First-principles data

Calculations on the lanthanum–lithium complex (La_Hf–Liᵢ) in m-HfO₂ (charge +2, spin 1, about C1 symmetry, nucleus: Li with 5 O at 1.80 to 2.26 Å and 3 Hf at 2.51 to 2.78 Å, part of the defect, 2.03 Å from the atom with the most spin) with r2SCAN on HSE06 geometries yield an isotropic HFCC of ⁷Li of -1.71 MHz, an axial component b of the ⁷Li hyperfine tensor (A∥ = A_iso + 2b) of -0.76 MHz, a quadrupole coupling constant χ(⁷Li) of 0.19 MHz and a net spin within the atom's Voronoi cell of -0.007 electrons.